HSE06@PBE gives Si4N4SeO in Cm a computed maximum bandgap in the neighbourhood of the Fermi energy of 5.389 eV and a computed HOMO-LUMO gap of 5.389 eV.
DFT (LDA) predicts that aluminum replacing tin (Al_Sn) in SnZrO4 in Cmmm (1 of 4 replaced) has a computed maximum bandgap in the neighbourhood of the Fermi energy of 2.354 eV and a computed HOMO-LUMO gap of 0.000 eV.
DFT-PBEsol gives K2SbNbO6 in Pm a computed maximum bandgap in the neighbourhood of the Fermi energy of 0.610 eV and a computed HOMO-LUMO gap of 0.610 eV.
DFT-PBEsol gives carbon replacing nitrogen (C_N) (next to 6 Sc) in InSc2N3 in P-3m1 (1 of 12 replaced) a computed maximum bandgap in the neighbourhood of the Fermi energy of 0.681 eV and a computed HOMO-LUMO gap of 0.000 eV.